DFT results

| Compound | Case | Theory | Remark | Result |
|---|---|---|---|---|
| methylated amorphous SiO2 with 2.8 × 10¹⁴ Si-CH3/cm² and 1.4 × 10¹⁴ OH/cm² (SiOCH model) | reaction O-H* + Ru(PhEt)(Et-chd) → O-Ru(Et-chd)(PhEt·H)* (Ru(PhEt)(Et-chd) = (1-ethyl-1,4-cyclohexadiene)(ethylbenzene)ruthenium), simulation cell cross-section 1.45 nm² | r2SCAN+rVV10 | not checked against measurements; one patch of a glass that a learned potential made; the slab may have a lower form | reaction energy (from the separated reactants to the adsorbed products) -0.40 eV |
| H loss from SiH3* to give SiH2* and H* on the Si-terminated (10-11) facet of hexagonal-phase MoSi2 | - | optB88-vdW//rev-vdW-DF2 | not checked against measurements | reaction energy (each species adsorbed separately) -0.33 eV |
| elementary step W(CH3)4* + * → W(CH3)3* + CH3* on W(110) | - | rev-vdW-DF2 | this method puts whole depositions too far uphill | reaction energy (each species adsorbed separately) -0.65 eV |
| OH-terminated amorphous HfO2 (6.7 OH nm⁻²) | reaction O-H* + HfCp(NMe2)3 → O-Hf(C5H5)(NMe2)2* + HNMe2 (HfCp(NMe2)3 = (cyclopentadienyl)tris(dimethylamido)hafnium) at a full inhibitor layer of ethanethiol (bound by EtSH + OH* → C2H5S* + H2O; 3.3 per nm²), simulation cell cross-section 1.19 nm² | rev-vdW-DF2//r2SCAN+rVV10 | not checked against measurements; a surface atom is drawn up, over an unknown barrier; one patch of a glass that a learned potential made | reaction energy (from the separated reactants to the adsorbed products) -0.96 eV; reaction energy (from the separated reactants to the separated products) -0.86 eV |
| the reaction Mo(N(CH3)2)2* + H* → Mo(N(CH3)2)* + HN(CH3)2* on Mo/N-terminated β-Mo2N(001) | - | rev-vdW-DF2 | this method puts whole depositions too far uphill | reaction energy (each species adsorbed separately) 0.99 eV |
| OH-terminated amorphous Al2O3 (7.2 OH nm⁻²) | reaction Hf(MeCp)2Me(OMe) → Hf(MeCp)2(OMe)* + Me* (Hf(MeCp)2Me(OMe) = methoxo(methyl)bis(methylcyclopentadienyl)hafnium), simulation cell cross-section 2.22 nm² | ωB97M-V//r2SCAN+rVV10 | not checked against measurements; one patch of a glass that a learned potential made; other bonds change too; the slab has a lower form | reaction energy (from the separated reactants to the adsorbed products) -0.89 eV |
| hydrogen-passivated (2×1) reconstruction of the germanium (001) surface, outside the reaction site | reaction GeH3* → GeH* + H2(g) (elimination from an adsorbed fragment; the group's H leaves with one of its own H atoms) at the two atoms of one dimer (Ge-GeH3 and Ge-H), periodic surface cell, 2.56 nm² | r2SCAN+rVV10 | not checked against measurements; the surface rearranged as it relaxed | reaction energy (to the separated products) 1.32 eV; reaction energy (to the adsorbed products, before desorption) 1.36 eV; desorption energy of the gaseous product -0.04 eV |
| SiHCH3(ads) → SiCH3(ads) + H(ads) on Si-terminated C54-phase TiSi2(111) | - | optB88-vdW//rev-vdW-DF2 | not checked against measurements | reaction energy (each species adsorbed separately) 0.02 eV |
| surface reaction CHCHCCHO_ads → CHCHCCO_ads + H_ads on single-crystal Ir(111) | - | RPBE//rev-vdW-DF2 | not checked against measurements | reaction energy (each species adsorbed separately) -0.23 eV |
| clean (110) facet of Mo | reaction HBpin → B(pin)* + H* (HBpin = pinacolborane), simulation cell cross-section 1.12 nm² | optB88-vdW//r2SCAN+rVV10 | not checked against measurements | reaction energy (from the separated reactants to the adsorbed products) -1.98 eV |
| Al2SiO5 glass | reaction Si-O + H2O → Si-OH + H-O of one molecule with one Si-O bond, one site selected for a low-lying product, d(Si–O) = 1.61 Å, ∠Si–O–Al = 113°, attacked Si with 4 O neighbors, leaving O with 1 Si and 1 Al | PBE0-D3(BJ) on r2SCAN+rVV10 geometries | the same calculation in r2SCAN+rVV10 missed its lab check on reaction energies; a learned potential made the glass; other bonds change too; the search is unsure in glasses with a metal | reaction energy (from the free gas and the empty glass, negative if favourable) -1.03 eV |
| the reaction SiH2Cl2* → SiHCl2* + H* on Ni/Si-terminated NiSi(111) | - | rev-vdW-DF2 | not checked against measurements | reaction energy (each species adsorbed separately) -1.27 eV |
| the reaction Ni(cyclo[C(CHCH3)CHCHCHCH])* → Ni* + cyclo[C(CHCH3)CHCHCHCH]* on Al/Ni-terminated NiAl(110) | - | optB88-vdW//rev-vdW-DF2 | this method puts whole depositions too far uphill | reaction energy (each species adsorbed separately) 1.11 eV |
| the reaction CH3CH(CH3)NCCH3* → CH3C(CH3)NCCH3* + H* on Si-terminated CoSi2(111) | - | optB88-vdW//rev-vdW-DF2 | not checked against measurements | reaction energy (each species adsorbed separately) 0.64 eV |
| clean TiN (100) facet | reaction [C2H3O2]* + Zr(NMe2)4 → NMe2* + [C2H3O2]Zr(NMe2)3* (Zr(NMe2)4 = tetrakis(dimethylamido)zirconium) at a full inhibitor layer of acetic acid (bound by AcOH → C2H3O2* + ½ H2; 5.6 per nm²), less one molecule per cell,, simulation cell cross-section 1.78 nm² | r2SCAN+rVV10 | not checked against measurements | reaction energy (from the separated reactants to the adsorbed products) -0.64 eV |
| the reaction acac* + NH3* → Hacac* + NH2* on Ru(10-15) | Hacac: acetylacetone (enol), acac: acetylacetonate | RPBE//rev-vdW-DF2 | not checked against measurements | reaction energy (each species adsorbed separately) 0.14 eV |